| compound | space group | case | method | result |
|---|---|---|---|---|
| TaSiC₂ | No. 186 | In_Si defect, 1/8 substitution | r2SCAN | density of states within about 0.4 eV of the Fermi level 0.287 states/eV per atom |
| CaC2-II | C2/c | (010) surface, 4.1 Å film | PBEsol | surface energy 0.84 J/m2 |
| Nb₃CN₂ | No. 187 | W_Nb defect (next to 3 C and 3 N), 1/12 substitution | revTPSS | density of states within about 0.4 eV of the Fermi level 0.337 states/eV per atom |
| MoPt2-type VNi₂ (110) surface | - | 4.1 Å thick layer | PBEsol | density of states within about 0.2 eV of the Fermi level 0.809 states/eV per atom |